## wurtzite GaN (space group P63mc), interstitial Ga, charge +2, spin 1/2, about C3v symmetry, nucleus: N with 4 Ga at 1.93 to 1.95 Å, 5.85 Å from the atom with the most spin, mean of 3 alike
r2SCAN on HSE06 geometries results
remark: in a test radical the isotropic part was over 25% off the all-electron value
a_iso(¹⁴N): 3.83 MHz
¹⁴N anisotropic hyperfine constant b (A∥ = a + 2b): 0.42 MHz

## beta-Si₃N₄ (space group P6₃/m, no. 176), C replacing Si, charge +1, spin 1/2, about Cs symmetry, nucleus: N with 2 Si at 1.72 to 1.73 Å, with the most spin
PBEsol on HSE06 geometries results
a_iso(¹⁴N): 17.3 MHz
¹⁴N anisotropic hyperfine constant b (A∥ = a + 2b): 31.0 MHz
quadrupolar coupling constant CQ for nitrogen-14: 4.07 MHz
atomic spin population (Voronoi partitioning): 0.655 electrons